First-principles data

CdCrF6 (R-3, rhombohedral), on the lattice of CdMoF6 / DFT-PBEsol / magnetic moment 0.25 μB/atom
Mn2CrGeS6 (R3), +4.5% uniaxial strain along [0001], other dimensions held / SOGGA11 / magnetic moment 0.60 μB/atom
MoNi3Ag4 (R3m, rhombohedral), on the lattice of CoNi3Ag4 / N12 / magnetic moment 0.08 μB/atom
infinite-layer YNiO2 / DFT-r2SCAN (remark: doubtful) / magnetic moment 0.23 μB/atom
Cs2CaMn2Te4 (C2/m, monoclinic) / CAM-B3LYP / magnetic moment 0.00 μB/atom
PtCo2PdNi4 (P-4m2, tetragonal) / DFT (LDA) / magnetic moment 0.85 μB/atom
nickel trichloride (R-3c, rhombohedral) / HSE12 / magnetic moment 0.25 μB/atom
V8Ru3Pd (P4/mmm, tetragonal) / DFT-r2SCAN / magnetic moment 0.18 μB/atom
RbCrSnSe4 (P1, triclinic) / DFT-r2SCAN / magnetic moment 0.43 μB/atom
CdLa2MnO6 (R3), R3 order with 57% unlike pairs / AM05 / magnetic moment 0.30 μB/atom
Cs2NaVClF5 (I4mm, tetragonal) / DFT-HSE06 / magnetic moment 0.20 μB/atom
Cr2Ni3Ir3 (Fmmm, orthorhombic) / DFT-PBEsol / magnetic moment 0.33 μB/atom
VNi8 (I4/mmm, tetragonal) / DFT (LDA) / magnetic moment 0.11 μB/atom
Mn2Cl2BrI (Cm, monoclinic), spins parallel / DFT-HSE06 / magnetic moment 1.67 μB/atom
RuPt6Ni (P4/mmm, tetragonal) / DFT-r2SCAN / magnetic moment 0.62 μB/atom
Fe3SnTe2 (P6_3/mmc, hexagonal) / HSE03 / magnetic moment 1.45 μB/atom
Na3Mn2BiO6 (C2, monoclinic), +2.25% biaxial strain in the (001) plane / DFT-r2SCAN / magnetic moment 0.00 μB/atom
V2WFe3Co6 (R3m, rhombohedral) / DFT-PBE / magnetic moment 0.61 μB/atom
CoNi5 (Cmmm, orthorhombic) / DFT-PBEsol / magnetic moment 0.81 μB/atom
Fe2Ni7 (P-62m, hexagonal), +2.4% biaxial strain in the (10-10) plane / DFT-PBEsol / magnetic moment 1.07 μB/atom
CrBi4Te7 (C2/m, monoclinic), -1.6% biaxial strain in the (010) plane / DFT-r2SCAN / magnetic moment 0.33 μB/atom
Mn3Ge (Pm-3m, cubic) / mBEEF / magnetic moment 1.77 μB/atom [experiment: Mn3Ge (D0_22, I4/mmm): saturation moment per atom = 0.23 μB (298 K, composition Mn3.4Ge)]
ErMoN2 (R-3m) / DFT-r2SCAN (remark: not the ground state; doubtful: the cell isn't fully relaxed) / magnetic moment 0.70 μB/atom
V2Pd2GeSi (Pmc21), on the lattice of Ta2Pd2GeSi / HSEsol / magnetic moment 0.60 μB/atom
MnCoPd2Fe8 (I4mm, tetragonal) / DFT-PBEsol / magnetic moment 2.09 μB/atom
CrRh3 (Pm-3m), spins parallel / DFT (LDA) / magnetic moment 0.26 μB/atom
TbPdC2 (Amm2, orthorhombic), on the lattice of TbNiC2 / DFT-HSE06 / magnetic moment 1.52 μB/atom
Co2FeAl (Fm-3m, cubic) / DFT-PBEsol / magnetic moment 1.24 μB/atom [experiment: saturation moment per atom = 1.32 μB (L2_1, 4 K)]
Fe2Li6CuAg (Cm, monoclinic), on the lattice of Fe2Pd6CuAg / DFT-PBEsol / magnetic moment 0.45 μB/atom
cubic perovskite potassium manganese chloride, at 4 GPa / PBEsol+U / magnetic moment 0.00 μB/atom
CaMn2O5 (Pmmn, orthorhombic) / DFT-HSE06 (remark: not the ground state) / magnetic moment 0.75 μB/atom
Pt3CoCu6Al2 (Cm) / r2SCAN+rVV10 / magnetic moment 0.16 μB/atom